First-principles data

Within r²SCAN, NiIrBe3 in I4mm is found to have an enthalpy of formation of -0.47 eV atom⁻¹.